Simulation summary

MACE-MPA-0 (machine-learned potential) run on monoclinic TaNbGe₂Si₂ (#12) finished: lowest Γ-point phonon frequency excluding acoustic modes (imaginary reported as negative) = 114.2 1/cm